Task: estimate the r²SCAN+rVV10+SOC result for a Ti_{Zr} center in Zr₂Pd₉Ge [No. 123] (site fraction 1/4).
Answer: density of electronic states g(E) within roughly 0.4 eV on either side of the Fermi level 0.242 states/eV per atom

Task: estimate the HSEsol result for the (112̄0) HfTiN surface [No. 156] (15.5 Å thick layer) (remark: doubtful: it includes the strain energy of another functional's geometry).
Answer: specific surface energy 2.5 J/m^2

Q: What does DFT (r2SCAN) give for Sc₂V₃O₈ [No. 12]?
A: The lattice parameter along the a axis is 10.59 Å, the lattice parameter b is 5.739 Å and the c is 4.933 Å.

Q: What does hybrid DFT (HSE06) give for Mo₅Al₃ [No. 140]?
A: The density of electronic states g(E) within roughly 0.4 eV on either side of the Fermi level is 0.441 states/eV per atom.

Task: estimate the WC result for the (010) BaCuBiTe₃ surface [No. 11] (8.8 Å thick layer) (remark: doubtful: it includes the strain energy of another functional's geometry).
Answer: specific surface energy 0.4 J/m^2

Task: estimate the rVV10 result for CoPtSe₄ [No. 1].
Answer: average volume per atom 20 Å^3/atom

Q: What does DFT (LDA) give for a neutral Ga_{In} center (site 1 of 2) in In₂GaAsSb₂ [No. 115] (24-atom simulation cell)?
A: The calculated E_gap (HOMO-LUMO) is 0.000 eV.

Task: estimate the rSCAN result for a neutral V_{Hf} center (next to 6 C) in Hf₄BC₃ [No. 221] (32-atom cell, μ_i = μ_i(pure element)) (remark: doubtful: it includes the strain energy of another functional's geometry).
Answer: ΔE_f 10.2 eV

Q: What does hybrid DFT (HSE06) give for the (100) Np₂Ni₂In surface [No. 127] (10.5 Å thick layer) (remark: not the ground state)?
A: The work function is 3.1 eV.

Q: What does DFT (LDA) give for a neutral V_{As} center (site 1 of 3) in GaAl₅PAs₅ [No. 146] (24-atom simulation cell) (remark: doubtful)?
A: The total magnetic moment per cell is 0.000 Bohr magnetons and the largest atomic spin magnetic moment is 0.000 Bohr magnetons.

Q: What does PET-OMat-S (machine-learned potential) give for the (111) L12 ytterbium trialuminide surface (9.7 Å thick layer)?
A: The specific surface energy is 1.1 J/m^2.

Task: estimate the HISS result for a (010) film of MgOsO4 (about 13 Å thick ({110} on the underlying tetragonal axes), with Se for the outermost O) (remark: doubtful: the k-mesh, or the interpolation on it, may be too coarse).
Answer: magnetic moment 0.1 μ_B/atom

Q: What does DFT-PBEsol give for the (112̄0) Ir₃Co₄ surface [No. 160] (5.2 Å thick layer)?
A: The specific surface energy is 3.0 J/m^2.

Task: estimate the PET-OMat-S (machine-learned potential) result for an In_{Al} center (site 1 of 3) in Cu₄ZnAl₃ [No. 51] (site fraction 1/12).
Answer: substitutional energy 1.0 eV

Task: estimate the hybrid DFT (HSE06) result for the (100) CsHSe surface [No. 11] (9.5 Å thick layer).
Answer: calculated E_g^dir 3.491 eV

Q: What does PET-OMat-S (machine-learned potential) give for a Cu_{Zn} center in Rh₂ZnSn₄ [No. 166] (site fraction 1/4)?
A: The substitutional energy is 0.4 eV.